First-principles data

trigonal Mn3Se4Te2 [#156], P_Se (site 3 of 4), 1 in 16
functional: PBEsol+DMFT
largest lasting moment of a d shell in the paramagnet: 3.276 μB
largest instantaneous moment of a d shell: 3.492 μB

tetragonal Zn2OS [#122], (110) surface plane, 7.0 Å film
functional: DFT-HSE06
electron affinity: 3.70 eV

trigonal Fe2Te [#164]
functional: BEEF-vdW
density of states within about 0.4 eV of the Fermi level: 0.920 states/eV per atom
spin polarisation near the Fermi level: -30.06 %
largest spin moment on one atom: 2.510 μB

orthorhombic BiPbFr [#44], (010) surface plane, 7.2 Å film
functional: DFT-HSE06
electron affinity: 2.17 eV

Zr2FeSi2 [P4/mbm]
functional: PET-OMat-S (machine-learned potential)
remark: doubtful: the cell is unstable against strain in DFT
elastic constant C11: 128.0 GPa
elastic constant C12: 162.0 GPa
elastic constant C13: 113.8 GPa
elastic constant C33: 216.6 GPa
elastic constant C44: 125.5 GPa

cubic Ni3Ta [#223], Ti_Ta, 1 in 8
functional: PET-OMat-S (machine-learned potential)
substitution energy: -0.21 eV

Sn3Ge4 [C2/m]
functional: DFT-r2SCAN
mean distance from Sn to its 4 nearest neighbours: 2.662 Å

orthorhombic RhIrTi2 [#63], (001) surface plane, 8.5 Å film
functional: r2SCAN+D3(BJ)-ATM
remark: doubtful: it includes the strain energy of another functional's geometry
surface energy: 2.58 J/m2

hexagonal PbZnBa [#194], Cu_Zn, 1 in 8
functional: WC
calculated gap between filled and empty levels: 0.000 eV

tetragonal Co2BaSi2 [#139], Ni_Si, 1 in 10
functional: DFT-r2SCAN
lattice constant a: 3.939 Å
lattice constant c: 11.95 Å
mean distance from the doped site to its 4 nearest neighbours: 2.355 Å
change in volume per atom: -0.755 %

InBi2SbTe6, (010) thin film, about 10 Å thick (on the ordered crystal's own axes), with V for the outermost Sb
functional: DFT-PBEsol
density of states within about 0.2 eV of the Fermi level: 0.606 states/eV per atom
spin polarisation near the Fermi level: 24.01 %
largest spin moment on one atom: 2.513 μB

monoclinic BaHBrCl [#6]
functional: DFT-r2SCAN
density: 3.887 g/cm³
mean distance to the nearest neighbour: 2.510 Å
lattice constant a: 5.324 Å
lattice constant b: 5.373 Å
lattice constant c: 7.577 Å
β of the conventional cell: 90.77 °

tetragonal CuPt4Ca2Si3 [#115], neutral Cu_Pt (site 3 of 3), 30-atom cell
functional: DFT-r2SCAN
density of states within about 0.4 eV of the Fermi level: 0.477 states/eV per atom

tetragonal MgCaGe [#129], neutral Vac_Mg, 48-atom cell, from the pure elements
functional: PET-OMAD-S+D3(BJ) (machine-learned potential)
formation energy: 1.68 eV

rhombohedral Ga7As5Sb2 [#160]
functional: DFT-r2SCAN
lattice constant a: 4.105 Å
lattice constant c: 70.41 Å

orthorhombic tantalum pentoxide (Ta2O5) [#65], Y_Ta, 1 in 8
functional: BLYP
remark: doubtful: the moment doesn't fit the electron count, so bands are partly filled on this k-mesh
calculated widest gap near the Fermi level: 2.361 eV
calculated gap between filled and empty levels: 0.000 eV
observed: undoped Ta2O5 (phase not stated): band gap = 4.1 eV (approximate value)